LAK predicts that Ba3SrBiSb in No. 44 (remark: doubtful: it includes the strain energy of another functional's geometry) has a formation energy referenced to the I4mm phases of Ba4BiSb and Sr4BiSb of -12.98 meV atom⁻¹.